Computed values

Within r²SCAN on HSE06 geometries, an interstitial W atom in alpha-Al₂O₃ in R-3c (charge +2, spin 1, about S6 symmetry, nucleus: Al with 6 O at 1.81 to 2.00 Å, 2.89 Å from the atom with the most spin, mean of 6 alike) is found to have a ²⁷Al nuclear quadrupole coupling constant (NQCC) of -2.66 MHz and a net spin within the atom's Voronoi cell of 0.005 electrons.

Within PBEsol on r²SCAN+rVV10 geometries, a free-standing HfO₂ slab (parent phase: polar orthorhombic Pca21, orientation: (001), cation layers: 6) (P along [001], 1×2 supercell, 2 each of OH⁻ on the (+) polar surface and H⁺ on the (−) polar surface, Hf-site doping with 1 Ca plus 1 O vacancy per 52 Å² supercell, Ca in cation layer 1 counted from the (−) surface) (remark: the same calculation in r2SCAN+rVV10 missed its lab check; includes a lasting rearrangement of the host with the dopants in the middle; includes a rearrangement of a face with the dopants in the middle) is found to have a Ca segregation energy relative to the film centre, negative when favourable of -0.849 eV per Ca.

Within r²SCAN with semicore states, an O atom (bonded to 3 Ga at 1.89 to 2.02 Å) in amorphous In-Ga oxide (In:Ga = 1:5) (defect-free, quenched sample 8) (remark: such values missed their lab check; a learned potential made the glass) is found to have an oxygen-17 quadrupolar coupling C_Q of 4.91 MHz.

Within r²SCAN+rVV10, a free-standing (101) film of 6 cation layers cut from polar orthorhombic (Pmn21) HfO2 (indexed on a 3.4 × 5.1 × 3.8 Å cell, with 1 H2O taken up on each face per 26 Å² cell, faces named by its polarization as cut) (remark: not checked against measurements; the film left that phase as it relaxed, and what it became depends on the search) is found to have a layer-resolved ECoN, cation layer 1 from the positive (P+) polar surface of 5.8, a layer-resolved ECoN, cation layer 2 from the positive (P+) polar surface of 6.6, a layer-resolved ECoN, cation layer 3 from the positive (P+) polar surface of 6.7, a layer-resolved ECoN, cation layer 4 from the positive (P+) polar surface of 6.7, a layer-resolved ECoN, cation layer 5 from the positive (P+) polar surface of 6.6 and a layer-resolved ECoN, cation layer 6 from the positive (P+) polar surface of 6.2.